Computed values

crystal & space group & system & method & remark & result \\
\hline
Co3NiSi8 & C2/m & - & LDA & doubtful: it includes the strain energy of another functional's geometry & energy of formation -0.60 eV per atom \\
Ca3ZnS4 & Pm-3m & - & SevenNet-0 (machine-learned potential) & - & bulk modulus 64 GPa \\
Nb1 S1 Se1 & P-6m2 & - & PBE+D3(BJ) & - & density 5.669 g/cm³; mean distance to the nearest neighbour 2.531 Å; lattice constant a 3.361 Å; lattice constant c 12.21 Å; mean distance from the Nb site to its 6 nearest neighbours 2.531 Å \\
Nb1 V1 W2 & P2/m & uniaxially strained by -2.4% along [010] & PBE & - & density of states within about 0.2 eV of the Fermi level 0.779 states/eV per atom; mean Fermi velocity 5.041 10⁵ m/s; energy relative to the unstrained cell 6.110 meV/atom; uniaxial stress, positive in tension -5.358 GPa \\
InGaAl2P4 & R3m & - & PET-OMAD-S (machine-learned potential) & - & lowest optical phonon at the zone centre (negative if imaginary) 48.09 cm⁻¹ \\
ordered In$_{0.5}$Ga$_{0.5}$S$_{0.5}$Se$_{0.5}$ & R3m & - & PBEsol+D3(BJ) & - & mean electron mass 0.11 electron masses \\
ordered Sn$_{0.5}$Si$_{0.5}$O$_2$ & P2$_1$ & (001) biaxial strain, ε = +2% & PBEsol & - & longest distance from Si to its first shell of neighbours 1.641 Å; strain normal to the (001) plane -1.123 % \\
cubic perovskite RbZnF3 & Pm-3m & - & r2SCAN & without LO-TO splitting & top optical phonon 374 cm⁻¹ \\